At the B2GP-PLYP-D3(BJ)//ωB97X-D3(BJ) level, the gas-phase ion-pair formation e⁻ + WCl4(OH) → WCl4⁺ + OH⁻ + e⁻ (remark: not checked against measurements) shows a 0 K thermochemical limit for the reaction of 9.85 eV.

At the ωB97M-V//ωB97X-D3(BJ) level, the gas-phase dissociative electron attachment e⁻ + Mo(EtCp)H2 → MoH2⁻ + EtCp (remark: not checked against measurements) shows a 0 K thermochemical limit for the reaction of 2.48 eV.

According to PBE0-D3(BJ)//ωB97X-D3(BJ), the gas-phase ion-pair dissociation e⁻ + CH2CHO → CHCHO⁺ (rearranged) + H⁻ + e⁻ (parent molecule: vinoxy radical) (remark: not checked against measurements) has a 0 K thermochemical limit for the reaction of 10.49 eV.

At the PBE0-D3(BJ)//ωB97X-D3(BJ) level, the gas-phase dissociative electron attachment e⁻ + GeMe(NMe2) → Ge(NMe2)⁻ + CH3 (remark: not checked against measurements; a ground state's spin is unsure) shows a 0 K thermochemical limit for the reaction of 2.26 eV.

At the B2GP-PLYP-D3(BJ)//ωB97X-D3(BJ) level, the gas-phase dissociative ionization e⁻ + Ti(NH2)(NMe2)2 → Ti(NH2)(NMe2) + NMe2⁺ + 2 e⁻ (remark: not checked against measurements; a structure keeps a stray imaginary mode; a ground state's spin is unsure; the ion is taken intact, though it has a lower isomer) shows a 0 K thermochemical limit for the reaction of 12.46 eV.

At the r²SCAN-D4//ωB97X-D3(BJ) level, the Cl-loss channel forming HfCl3(C2H4)⁻ in DEA to gaseous HfCl4(C2H4) (remark: not checked against measurements) shows a 0 K thermochemical limit for the reaction of 1.75 eV.

At the CCSD(T)//ωB97X-D3(BJ) level, electron-impact ion-pair formation from gas-phase W(OH)2 yielding W(OH)⁺ and OH⁻ (remark: not checked against measurements; a ground state's spin is unsure) shows a 0 K thermochemical limit for the reaction of 11.00 eV.

At the B2GP-PLYP-D3(BJ)//ωB97X-D3(BJ) level, the gas-phase dissociative electron attachment e⁻ + TeCl(SMe) → TeCl⁻ + SMe (remark: not checked against measurements) shows a 0 K thermochemical limit for the reaction of -0.07 eV.

At the ωB97M-V//ωB97X-D3(BJ) level, the gas-phase dissociative electron attachment e⁻ + Se(vinyl)Cl → SeCl⁻ + C2H3 (remark: not checked against measurements) shows a 0 K thermochemical limit for the reaction of 0.61 eV.

According to B2GP-PLYP-D3(BJ)//ωB97X-D3(BJ), the gas-phase DEA pathway from GaCl3(OH2) to Cl plus a GaCl2(OH2)⁻ ion consisting of weakly bound subunits (remark: not checked against measurements) has a 0 K thermochemical limit for the reaction of 1.38 eV.

At the ωB97M-V//ωB97X-D3(BJ) level, the gas-phase dissociative electron attachment e⁻ + Ni(acac)2 → Ni(acac)⁻ + acac (acac: acetylacetonato) (remark: not checked against measurements; a ground state's spin is unsure; spin-contaminated) shows a 0 K thermochemical limit for the reaction of 3.51 eV.

At the ωB97M-V//ωB97X-D3(BJ) level, the gas-phase dissociative ionization e⁻ + CF3CH2OH → CF2CH2OH + F⁺ + 2 e⁻ (parent molecule: 2,2,2-trifluoroethanol) shows a 0 K thermochemical limit for the reaction of 22.89 eV.